DFT results

| Crystal | Space group | System | Functional | Remark | Result | experimental value |
|---|---|---|---|---|---|---|
| trigonal Ga2In2SSe3 | P3m1, No. 156 | point defect Cd(Ga) (site 2 of 2), 1 of 8 replaced | PBE+D3 | doubtful | net spin magnetisation per cell 0.000 Bohr magnetons; maximum spin magnetic moment on a single atom 0.000 Bohr magnetons | - |
| tetragonal HfSrO3 (100) surface | I4/mcm, No. 140 | d_slab = 5.7 Å | HSE06@PBE | - | calculated band gap Eg 5.1 eV | bulk HfSrO3 (cubic perovskite, Pm-3m): band gap = 6.1 eV |